Q: What does DFT-HSE06 give for the (10-1) surface of monoclinic AlCs3P2 in P21/c, #14 (Cs termination above Cs and 2 Cs, from the bulk band edges)?
A: The electron affinity χ is 0.27 eV.

Task: estimate the DFT-HSE06 result for the (11-20) surface of Zn5TeSe4 in R3m (ending in Zn5TeSe4 over Zn5TeSe4, from the bulk band edges).
Answer: electron affinity χ 3.93 eV

Task: estimate the DFT-HSE06 result for the (10-1) surface of monoclinic Ba2SiTe2S2 in P21/m, #11 (Ba termination above Te, from the bulk band edges).
Answer: electron affinity χ 2.14 eV

Q: What does DFT-HSE06 give for the (001) surface of tetragonal Tb2Ba3O5Cl2 in I4/mmm, #139 (Cl termination above Ba, from the bulk band edges) (remark: 4f levels left out)?
A: The electron affinity χ is 1.46 eV.

Q: What does r²SCAN+rVV10 give for the (101) surface of In2SnTe in I-42d (ending in half a plane of In over Sn, from the bulk band edges)?
A: The electron affinity χ is 4.30 eV.

Q: What does r²SCAN+rVV10 give for the (010) surface of triclinic AsTeS2 in P1, #1 (S termination above AsTe, from the bulk band edges)?
A: The electron affinity χ is 4.24 eV.

Task: estimate the DFT-HSE06 result for the (001) surface of orthorhombic KNOF2 in Pnma, #62 (O termination above N, 2 F, K and O, from the bulk band edges).
Answer: electron affinity χ 2.59 eV

Q: What does r²SCAN+U give for the (100) surface of VO2 in Pca21 (ending in O over O and V, from the bulk band edges)?
A: The electron affinity χ is 6.89 eV.

Task: estimate the DFT-r2SCAN result for the (001) surface of anti-Ruddlesden–Popper Ca4As2O (Ca termination above As, from the bulk band edges).
Answer: electron affinity χ 2.16 eV

Task: estimate the DFT-HSE06 result for the (10-11) surface of rhombohedral YGd3O6 in R-3, #148 (a half-occupied layer of Gd termination above O and O, from the bulk band edges).
Answer: electron affinity χ 0.34 eV

Q: What does r²SCAN+U+rVV10 give for the (10-10) surface of hexagonal rubidium nickel tribromide (RbNiBr3) in P63/mmc, #194 (RbBr termination above 2 Br, from the bulk band edges)?
A: The electron affinity χ is 3.21 eV.

Q: What does r²SCAN+U give for the (011) surface of orthorhombic Ni11Zn2O13 in Immm, #71 (a half-occupied layer of Ni termination above O, Ni, O, Zn, O, Ni, O, Ni, O, Ni, O and Ni, from the bulk band edges)?
A: The electron affinity χ is 2.18 eV.

Task: estimate the DFT-HSE06 result for the (40-1) surface of Ge2Se3S in Cm (ending in Se over S, from the bulk band edges).
Answer: electron affinity χ 4.51 eV

Task: estimate the DFT-HSE06 result for the (001) surface of orthorhombic Au2SrSiTe4 in I222, #23 (2 Te termination above SrAu2Si, from the bulk band edges).
Answer: electron affinity χ 4.60 eV

Task: estimate the r²SCAN+rVV10 result for the (10-11) surface of trigonal Cd2SrSb2 in P-3m1, #164 (Cd termination above Sb, from the bulk band edges).
Answer: electron affinity χ 3.51 eV

Task: estimate the DFT-HSE06 result for the (110) surface of tetragonal SnMg2SiAs4 in I-4, #82 (As termination above MgSn, from the bulk band edges).
Answer: electron affinity χ 3.63 eV

Q: What does DFT-HSE06 give for the (110) surface of In4As3P in P-43m (ending in In2As2 over In2AsP, from the bulk band edges)?
A: The electron affinity χ is 4.64 eV.

Q: What does r²SCAN+rVV10 give for the (33-1) surface of monoclinic CdMg2Se3 in Cc, #9 (CdMg2Se3 termination above CdMg2Se3, from the bulk band edges)?
A: The electron affinity χ is 3.96 eV.

Task: estimate the DFT-r2SCAN result for the (11-1) surface of monoclinic SnSi2O6 in C2/c, #15 (O termination above Si, from the bulk band edges).
Answer: electron affinity χ 4.72 eV

Q: What does DFT-HSE06 give for the (10-2) surface of monoclinic Ta2Ca4O9 in P21/c, #14 (CaO termination above Ca2O, from the bulk band edges)?
A: The electron affinity χ is 0.36 eV.

Task: estimate the r²SCAN+U result for the (110) surface of tetragonal iron(II) tantalate (FeTa2O6) in P42/mnm, #136 (2 O termination above O, from the bulk band edges).
Answer: electron affinity χ 4.42 eV

Q: What does DFT-HSE06 give for the (10-2) surface of monoclinic CaP4 in P21/c, #14 (P termination above P and Ca, from the bulk band edges)?
A: The electron affinity χ is 3.42 eV.

Q: What does r²SCAN+rVV10 give for the (10-1) surface of monoclinic Sn2TeSe6 in C2/m, #12 (Se termination above a half-occupied layer of Se, Te, a half-occupied layer of Se and Sn, from the bulk band edges)?
A: The electron affinity χ is 5.43 eV.

Q: What does DFT-HSE06 give for the (10-12) surface of trigonal calcium magnesium nitride (CaMg2N2) in P-3m1, #164 (a half-occupied layer of Ca termination above Mg, from the bulk band edges)?
A: The electron affinity χ is -0.29 eV.